Calculated properties

pseudomorphic Si₀.₅Ge₀.₅/Si(001), Ge atom (bonded to 1 Si at 2.40 Å and 2 Ge at 2.44 to 2.59 Å; 2.1 Å from the defect's centre; 2.1 Å into the Si0.5Ge0.5 from the interface) at a Si vacancy (charge 0; 0.7 Å into the Si0.5Ge0.5 from the interface) in a stack | HSE06 hybrid DFT (remark: one small model of the interface) | IAO-derived net atomic charge q(Ge) in the ground state -0.04 e
SiO2 on Si0.75Ge0.25(001) strained to Si, Ge atom (bonded to 2 Si at 2.38 to 2.39 Å and 1 Ge at 2.42 Å; 2.3 Å from the defect's centre; 7.7 Å into the Si0.75Ge0.25 from the other interface) at a Si vacancy (charge -1; spin moment 1 μB; 8.9 Å into the Si0.75Ge0.25 from the interface) in a stack | HSE06 hybrid DFT (remark: one small model of the interface; the alloy is an ordered stand-in) | IAO-derived net atomic charge q(Ge) in the ground state -0.10 e
Ge(110)–GeO₂ interface, Ge atom (bonded to 3 Ge at 2.43 to 2.45 Å; 0.0 Å from the defect's centre; 0.9 Å into the Ge from the interface) at a Ge dangling bond (backed by three Ge) (charge 0; spin moment 1 μB; 0.9 Å into the Ge from the interface) in a stack | HSE06 hybrid DFT (remark: one small model of the interface) | IAO-derived net atomic charge q(Ge) in the ground state 0.02 e